DFT (LDA) gives orthorhombic Hf₆Te₃Se (Amm2) (remark: doubtful: it includes the strain energy of another functional's geometry) an energy of mixing ΔE_mix (reference states: Hf₃Te₂ and Hf₃Se₂, both in space group I4/mmm) of 8.691 meV atom⁻¹.